PBEsol ΔSCF on r2SCAN+rVV10 geometries run on bare GaAs(110), S atom (in F3S, which has no bond to the surface; bonded to 3 F) of reacted SF6 (split into F3S (with no bond to the surface) and 3 × F (on Ga)), coverage 0.74 per nm² (remark: not checked against measurements; other products may be lower; less sure, as electrons probably drifted into a level that the hole pulls down; a charge-transfer final state, so the main line may lie higher) finished: S 2p3/2 BE shift from S with 6 bonded F neighbors in SF6 vapor = -5.51 eV
HSE06 ΔSCF on r2SCAN+rVV10 geometries run on hydroxylated hexagonal La2O3(0001), with 10.0 OH per nm², S atom (in SH; bonded to H, and to La of the surface; accepting 5 H bonds from O) of reacted H2S (split into SH (on La) and H (on O)), coverage 0.83 per nm² (remark: not checked against measurements; one of several forms of this termination; the surface is metastable, as it has a lower form; other products may be lower; a little less sure, as it converged slowly) finished: S 2p3/2 BE shift from S with 2 bonded H neighbors in H2S vapor = -5.45 eV
r2SCAN ΔSCF on r2SCAN+rVV10 geometries run on α-cristobalite SiO2(101) slab with single (Q3) silanols at a coverage of 4.9 nm⁻², S atom (in C6H17HfN2S; bonded to H and Hf; accepting an H bond from O) of the adsorbed product of the step O-Hf(NEtMe)3* + H2S → O-Hf(NEtMe)2(SH)* + HNEtMe (earlier: Hf(NEtMe)4 binds at O-H and loses NEtMe as HNEtMe), adsorbate coverage of 0.61 per nm² (remark: not checked against measurements; the product may have lower forms) finished: S 2p3/2 BE shift from S with 2 bonded H neighbors in H2S vapor = -2.70 eV, ΔBE_initial(S 2p3/2) vs. S bonded to 2 H in H2S(g) = -0.76 eV, final-state component ΔE_final of the S 2p3/2 shift from S bonded to 2 H in H2S gas = -1.94 eV
HSE06 ΔSCF on r2SCAN+rVV10 geometries run on bare (101) surface of anatase TiO2, S atom (bonded to H and C, and to Ti of the surface) of intact adsorbed MeSH, adsorbate coverage of 0.86 per nm² (remark: not checked against measurements) finished: core-level S 2p3/2 binding-energy shift (relative to S bonded to H and C in gaseous MeSH) = -0.14 eV